Simulation summary

With rev-vdW-DF2, we obtain for the TiSi2(131) surface step Ti(CH3)Cl(ad) → Ti(CH3)(ad) + Cl(ad) (Strukturbericht C54, Si/Ti-terminated, cell edges a < b < c) a Ti-Cl bond length in the transition state (breaking bond) of 3.23 angstrom, a TS imaginary mode frequency with a frozen slab (absolute value) of 95 cm-1, a net Bader charge of the adsorbate at the transition state of 0.00 e and a zero-point vibrational energy correction to the forward reaction barrier of -0.01 eV.